Computed values

compound; symmetry; case; observed; functional; remark; result
tetragonal La5In2As; I4/mcm, no. 140; neutral As antisite on the In site, 32-atom cell; -; PBEsol; -; density of states within about 0.4 eV of the Fermi energy 0.989 states/eV per atom
LaVO3; -; film, in (100) orientation,, about 8 Å thick; -; PBEsol; not the ground state; "lattice constant a 5.489 angstrom; cell length b 7.771 angstrom; average nearest-neighbor distance 2.024 angstrom; geometric thickness (center to center of the outermost atoms) 7.358 angstrom"
SC16 GaAs; Pa-3; (001) surface, 3.5 Å film; GaAs (F-43m): surface energy = 0.87 J/m² ((110) face, fracture energy, fracture experiments); WC; doubtful: it includes the strain energy of another functional's geometry; surface energy per unit area 0.4 J/m2
rhombohedral Sb3Se2; R-3m, no. 166; -; -; r2SCAN-L; -; density of states within about 0.4 eV of the Fermi energy 0.515 states/eV per atom